Calculated properties

Within r²SCAN, orthorhombic Sc7Ir2Te2 in Imm2 is found to have a shear modulus of 35.4 GPa, a Young's modulus of 93.4 GPa, a Poisson ratio of 0.32, a density of 6.53 g/cm³, a hydrostatic bulk modulus of 84.3 GPa and a universal anisotropy index of 0.44.
Within r²SCAN, monoclinic Y4TiO4Se4 in C2/m is found to have a shear modulus of 43.5 GPa, a Young's modulus of 111 GPa, a Poisson ratio of 0.27, a density of 5.24 g/cm³, a hydrostatic bulk modulus of 79.9 GPa and a universal anisotropy index of 0.33.
tetragonal calcium indium sulfide (CaIn2S4) in P4122 was studied in r²SCAN, where its shear modulus equals 23.1 GPa, its Young's modulus equals 62.3 GPa, its Poisson ratio equals 0.35, its density equals 3.90 g/cm³, its hydrostatic bulk modulus equals 68.4 GPa and its universal anisotropy index equals 0.91. Experimentally, CaIn2S4 (spinel, Fd-3m) has a density of 4.198 g/cm³ (X-ray density).
Within r²SCAN, rhombohedral MgAg3Au2 in R32 is found to have a shear modulus of 30.5 GPa, a Young's modulus of 83.7 GPa, a Poisson ratio of 0.37, a density of 11.8 g/cm³, a hydrostatic bulk modulus of 109 GPa and a universal anisotropy index of 0.54.
cubic Nb6NiIr in Pm-3 was studied in r²SCAN, where its shear modulus equals 94.5 GPa, its Young's modulus equals 247 GPa, its Poisson ratio equals 0.31, its density equals 10.1 g/cm³, its hydrostatic bulk modulus equals 213 GPa and its universal anisotropy index equals 0.60.
triclinic Mn3Se2S2 in P-1 was studied in r²SCAN, where its shear modulus equals 26.0 GPa, its Young's modulus equals 66.5 GPa, its Poisson ratio equals 0.28, its density equals 4.66 g/cm³, its hydrostatic bulk modulus equals 45.8 GPa and its universal anisotropy index equals 0.76.
Within r2SCAN+U, rhombohedral MgTi2(PO4)3 in R-3c is found to have a shear modulus of 65.3 GPa, a Young's modulus of 169 GPa, a Poisson ratio of 0.29, a density of 3.07 g/cm³, a hydrostatic bulk modulus of 134 GPa and a universal anisotropy index of 0.09.
Within r²SCAN, orthorhombic YMn2PN in Cmcm is found to have a shear modulus of 85.1 GPa, a Young's modulus of 204 GPa, a Poisson ratio of 0.20, a density of 5.81 g/cm³, a hydrostatic bulk modulus of 112 GPa and a universal anisotropy index of 0.14.
orthorhombic Rh4Pt3 in Imm2 was studied in r²SCAN, where its shear modulus equals 121 GPa, its Young's modulus equals 315 GPa, its Poisson ratio equals 0.31, its density equals 16.4 g/cm³, its hydrostatic bulk modulus equals 271 GPa and its universal anisotropy index equals 0.26.
Within r²SCAN, cubic ScCu2Zn in Fm-3m is found to have a shear modulus of 33.6 GPa, a Young's modulus of 91.7 GPa, a Poisson ratio of 0.36, a density of 6.85 g/cm³, a hydrostatic bulk modulus of 112 GPa and a universal anisotropy index of 0.76.
Within r²SCAN, orthorhombic Cs2LiAsO4 in Cmc21 is found to have a shear modulus of 13.2 GPa, a Young's modulus of 35.1 GPa, a Poisson ratio of 0.33, a density of 4.55 g/cm³, a hydrostatic bulk modulus of 32.9 GPa and a universal anisotropy index of 1.5.
Within r²SCAN, tetragonal ZrPt2In7 in I4/mmm is found to have a shear modulus of 37.5 GPa, a Young's modulus of 99.6 GPa, a Poisson ratio of 0.33, a density of 9.69 g/cm³, a hydrostatic bulk modulus of 97.0 GPa and a universal anisotropy index of 0.05.